Simulation summary

RPA, on RPBE's structures predicts that monoclinic Ti$_6$C$_3$O$_2$ (001) (C2/m, monoclinic) has a RPA adsorption energy of CO of -1.22 eV.
RPA, on RPBE's structures predicts that cubic Sc$_2$Rh$_6$B (111) (Fm$\bar{3}$m, cubic) has a RPA adsorption energy of CO of -1.86 eV.